First-principles data

hexagonal Y₈CuP₅S₃ (No. 194)
functional: r2SCAN
bulk elastic modulus: 96 GPa

Ti3MoC4 (R-3m)
functional: r2SCAN
bulk elastic modulus: 290 GPa

orthorhombic Li₂In₃Si₂As (No. 44)
functional: r2SCAN
bulk elastic modulus: 54 GPa

Ca2PO3N (Pnma)
functional: r2SCAN
bulk elastic modulus: 100 GPa